Calculated properties

compound; symmetry; functional; result
La2Cu4GaSn3; P-4m2; r2SCAN; "electrons per atom (filled shells, Ga 4s) 1.3; band centre from the Fermi level (filled shells, Ga 4s) -6.14 eV; electrons per atom (filled shells, Ga 4p) 2.3; band centre from the Fermi level (filled shells, Ga 4p) -2.83 eV; electrons per atom (filled shells, Sn 5s) 1.4; band centre from the Fermi level (filled shells, Sn 5s) -7.69 eV"
Au3SiBi; Imma; r2SCAN; "electrons per atom (filled shells, Bi 6p) 3.0; band centre from the Fermi level (filled shells, Bi 6p) -3.33 eV"
Fr₂TlBr₃; C2/m; r2SCAN+rVV10; "electrons per atom (filled shells, Tl 6s) 2.0; band centre from the valence band top (filled shells, Tl 6s) -3.29 eV; electrons per atom (filled shells, Tl 6p) 0.8; electrons per atom (filled shells, Br 4p) 5.6; band centre from the valence band top (filled shells, Br 4p) -1.05 eV"
Ba2CdS3; Pnma; r2SCAN+rVV10; "electrons per atom (filled shells, Ba 5p) 6.0; band centre from the valence band top (filled shells, Ba 5p) -11.86 eV; electrons per atom (filled shells, Cd 4d) 10; band centre from the valence band top (filled shells, Cd 4d) -7.66 eV; electrons per atom (filled shells, S 3p) 5.4; band centre from the valence band top (filled shells, S 3p) -1.33 eV"
BiInO3; R-3; r2SCAN; "electrons per atom (filled shells, Bi 6s) 1.8; band centre from the valence band top (filled shells, Bi 6s) -8.41 eV; electrons per atom (filled shells, Bi 6p) 1.3; band centre from the valence band top (filled shells, Bi 6p) -3.81 eV; electrons per atom (filled shells, In 5s) 0.6; band centre from the valence band top (filled shells, In 5s) -5.21 eV"
Ca2AuZnSn2; P-6m2; r2SCAN; "electrons per atom (filled shells, Au 5d) 9.7; band centre from the Fermi level (filled shells, Au 5d) -4.75 eV; electrons per atom (filled shells, Zn 3d) 10; band centre from the Fermi level (filled shells, Zn 3d) -7.53 eV; electrons per atom (filled shells, Sn 5s) 1.7; band centre from the Fermi level (filled shells, Sn 5s) -7.48 eV"
ScZrGa; I4mm; r2SCAN; "electrons per atom (filled shells, Sc 3d) 1.8; band centre from the Fermi level (filled shells, Sc 3d) -1.29 eV; electrons per atom (filled shells, Zr 4d) 3.1; band centre from the Fermi level (filled shells, Zr 4d) -1.42 eV; electrons per atom (filled shells, Ga 4s) 1.2; band centre from the Fermi level (filled shells, Ga 4s) -6.57 eV"
Cs₃BaGe₂Cl₉; P3̄m1; r2SCAN+rVV10; "electrons per atom (filled shells, Ge 4p) 1.5; electrons per atom (filled shells, Cl 3p) 5.6; band centre from the valence band top (filled shells, Cl 3p) -3.08 eV"
Cu₂PuCl₈; P1̄; r2SCAN+U+rVV10; "electrons per atom (filled shells, Cu 3d) 9.3; band centre from the valence band top (filled shells, Cu 3d) -3.40 eV; electrons per atom (filled shells, Pu 6d) 2.2; electrons per atom (filled shells, Pu 5f) 4.9; band centre from the valence band top (filled shells, Pu 5f) -1.24 eV; electrons per atom (filled shells, Cl 3p) 5.4"
K₃Bi₂(AsO₄)₃; C2/c; r2SCAN; "electrons per atom (filled shells, As 4s) 0.5; band centre from the valence band top (filled shells, As 4s) -8.17 eV; electrons per atom (filled shells, As 4p) 1.2; band centre from the valence band top (filled shells, As 4p) -4.57 eV; electrons per atom (filled shells, O 2p) 5.0; band centre from the valence band top (filled shells, O 2p) -2.35 eV"
NiAuZn; P2₁/m; r2SCAN; "electrons per atom (filled shells, Ni 3d) 9.0; band centre from the Fermi level (filled shells, Ni 3d) -1.36 eV; electrons per atom (filled shells, Au 5d) 9.7; band centre from the Fermi level (filled shells, Au 5d) -5.04 eV; electrons per atom (filled shells, Zn 3d) 10; band centre from the Fermi level (filled shells, Zn 3d) -7.54 eV"
Sr₂RuPtIn₄; Amm2; r2SCAN; "electrons per atom (filled shells, Ru 4d) 7.7; band centre from the Fermi level (filled shells, Ru 4d) -1.44 eV; electrons per atom (filled shells, Pt 5d) 9.2; band centre from the Fermi level (filled shells, Pt 5d) -3.19 eV; electrons per atom (filled shells, In 5s) 1.3; band centre from the Fermi level (filled shells, In 5s) -5.59 eV"
Bi₂MnFeO₆; P1; r2SCAN+U; "electrons per atom (filled shells, Fe 3d) 5.7; band centre from the valence band top (filled shells, Fe 3d) -6.12 eV; electrons per atom (filled shells, O 2p) 5.1; band centre from the valence band top (filled shells, O 2p) -3.21 eV"
TiPd₅Ag₂; I4/mmm; r2SCAN; "electrons per atom (filled shells, Ti 3d) 2.6; band centre from the Fermi level (filled shells, Ti 3d) -2.75 eV; electrons per atom (filled shells, Pd 4d) 9.3; band centre from the Fermi level (filled shells, Pd 4d) -2.95 eV; electrons per atom (filled shells, Ag 4d) 9.8; band centre from the Fermi level (filled shells, Ag 4d) -4.60 eV"
ZrMn₂Pt₉; P4/mmm; r2SCAN; "electrons per atom (filled shells, Zr 4d) 2.9; band centre from the Fermi level (filled shells, Zr 4d) -3.77 eV; electrons per atom (filled shells, Mn 3d) 5.5; band centre from the Fermi level (filled shells, Mn 3d) -2.89 eV; electrons per atom (filled shells, Pt 5d) 9.0; band centre from the Fermi level (filled shells, Pt 5d) -3.49 eV"
Ti₂Pd₅Cu; I4/mmm; r2SCAN; "electrons per atom (filled shells, Ti 3d) 2.7; band centre from the Fermi level (filled shells, Ti 3d) -2.84 eV; electrons per atom (filled shells, Pd 4d) 9.3; band centre from the Fermi level (filled shells, Pd 4d) -3.97 eV; electrons per atom (filled shells, Cu 3d) 9.7; band centre from the Fermi level (filled shells, Cu 3d) -3.35 eV"
KY₂AgS₄; Cmcm; r2SCAN; "electrons per atom (filled shells, K 3p) 6.0; band centre from the valence band top (filled shells, K 3p) -13.26 eV; electrons per atom (filled shells, Ag 4d) 9.7; band centre from the valence band top (filled shells, Ag 4d) -3.81 eV; electrons per atom (filled shells, Y 4d) 1.8; electrons per atom (filled shells, S 3p) 4.9"
VCo3In2; P4/mmm; r2SCAN; "electrons per atom (filled shells, V 3d) 3.9; band centre from the Fermi level (filled shells, V 3d) -2.42 eV; electrons per atom (filled shells, Co 3d) 7.9; band centre from the Fermi level (filled shells, Co 3d) -2.11 eV; electrons per atom (filled shells, In 5s) 1.1; band centre from the Fermi level (filled shells, In 5s) -6.68 eV"
MgTi₂In₂; P4/mbm; r2SCAN; "electrons per atom (filled shells, Ti 3d) 3.0; band centre from the Fermi level (filled shells, Ti 3d) -1.07 eV; electrons per atom (filled shells, In 5s) 1.2; band centre from the Fermi level (filled shells, In 5s) -6.01 eV; electrons per atom (filled shells, In 5p) 2.7; band centre from the Fermi level (filled shells, In 5p) -2.54 eV"
Ca2Pd3P3; Immm; r2SCAN; "electrons per atom (filled shells, Pd 4d) 9.3; band centre from the Fermi level (filled shells, Pd 4d) -3.53 eV; electrons per atom (filled shells, P 3p) 4.0; band centre from the Fermi level (filled shells, P 3p) -4.05 eV"
Ti₃Nb₂In₃; Immm; r2SCAN; "electrons per atom (filled shells, In 5p) 2.4; band centre from the Fermi level (filled shells, In 5p) -3.00 eV"
K₂CaCuBr₅; Cmc2₁; r2SCAN+rVV10; "electrons per atom (filled shells, K 3p) 6.0; band centre from the valence band top (filled shells, K 3p) -13.65 eV; electrons per atom (filled shells, Cu 3d) 9.9; band centre from the valence band top (filled shells, Cu 3d) -0.78 eV; electrons per atom (filled shells, Br 4p) 5.7; band centre from the valence band top (filled shells, Br 4p) -3.30 eV"
RbCuMgSe₂; Cmme; r2SCAN+rVV10; "electrons per atom (filled shells, Rb 4p) 6.0; band centre from the valence band top (filled shells, Rb 4p) -11.01 eV; electrons per atom (filled shells, Cu 3d) 9.8; band centre from the valence band top (filled shells, Cu 3d) -1.31 eV; electrons per atom (filled shells, Se 4p) 5.2; band centre from the valence band top (filled shells, Se 4p) -2.29 eV"
FrAg₂Br₃; Cmcm; r2SCAN+rVV10; "electrons per atom (filled shells, Ag 4d) 9.9; band centre from the valence band top (filled shells, Ag 4d) -2.39 eV; electrons per atom (filled shells, Br 4p) 5.6; band centre from the valence band top (filled shells, Br 4p) -2.02 eV"
Y₃Co₄Ni₂; P6̄m2; r2SCAN; "electrons per atom (filled shells, Y 4d) 2.2; band centre from the Fermi level (filled shells, Y 4d) -2.45 eV; electrons per atom (filled shells, Co 3d) 7.8; band centre from the Fermi level (filled shells, Co 3d) -2.45 eV; electrons per atom (filled shells, Ni 3d) 8.8; band centre from the Fermi level (filled shells, Ni 3d) -2.39 eV"
Cu₃Au₈; C2/m; r2SCAN; "electrons per atom (filled shells, Cu 3d) 9.8; band centre from the Fermi level (filled shells, Cu 3d) -2.36 eV; electrons per atom (filled shells, Au 5d) 9.8; band centre from the Fermi level (filled shells, Au 5d) -4.53 eV"
CuHf₄S₈; F4̄3m; r2SCAN; "electrons per atom (filled shells, Cu 3d) 9.7; band centre from the Fermi level (filled shells, Cu 3d) -2.62 eV; electrons per atom (filled shells, Hf 5d) 2.7; electrons per atom (filled shells, S 3p) 4.6; band centre from the Fermi level (filled shells, S 3p) -4.34 eV"
Pt₆Sn₂B; C2/m; r2SCAN; "electrons per atom (filled shells, Pt 5d) 9.0; band centre from the Fermi level (filled shells, Pt 5d) -3.74 eV; electrons per atom (filled shells, Sn 5s) 1.5; band centre from the Fermi level (filled shells, Sn 5s) -8.10 eV; electrons per atom (filled shells, Sn 5p) 2.4; band centre from the Fermi level (filled shells, Sn 5p) -4.99 eV"
SrEu(CN₂)Br₂; Cm; r2SCAN; "electrons per atom (filled shells, Eu 5d) 0.9; band centre from the valence band top (filled shells, Eu 5d) -5.66 eV; electrons per atom (filled shells, Eu 4f) 7.0; band centre from the valence band top (filled shells, Eu 4f) -0.11 eV; electrons per atom (filled shells, C 2p) 1.9; band centre from the valence band top (filled shells, C 2p) -7.50 eV"
C₅H₃N₂S₂; P2₁; r2SCAN+rVV10; "electrons per atom (filled shells, C 2p) 2.5; band centre from the valence band top (filled shells, C 2p) -6.41 eV; electrons per atom (filled shells, H 1s) 0.6; band centre from the valence band top (filled shells, H 1s) -7.26 eV; electrons per atom (filled shells, N 2p) 3.3; band centre from the valence band top (filled shells, N 2p) -4.82 eV"
La3Pt3Si7; Amm2; r2SCAN; "electrons per atom (filled shells, Si 3p) 2.7; band centre from the Fermi level (filled shells, Si 3p) -3.82 eV"
BaCaLa₂In₄; R3̄m; r2SCAN; "electrons per atom (filled shells, Ba 5p) 5.9; band centre from the Fermi level (filled shells, Ba 5p) -13.64 eV; electrons per atom (filled shells, La 5d) 2.2; band centre from the Fermi level (filled shells, La 5d) -1.90 eV; electrons per atom (filled shells, La 4f) 0.2; band centre from the Fermi level (filled shells, La 4f) -0.80 eV"